Calculated properties

Q: What does r2SCAN+rVV10 give for ordered HgSe$_{0.2}$Te$_{0.8}$ [I-4, #82]?
A: The volume per atom is 34 Å³/atom.

Task: estimate the PBEsol result for AlBNAs [R3m] (-3% biaxial strain in the (11-20) plane).
Answer: volume per atom 12 Å³/atom

Task: estimate the r2SCAN result for Hg$_4$Zn$_4$Se$_5$S$_3$ [P1, #1].
Answer: volume per atom 25 Å³/atom

Task: estimate the SevenNet-0 (machine-learned potential) result for Nb3W3Mo3Mn2Fe [Imm2].
Answer: volume per atom 15 Å³/atom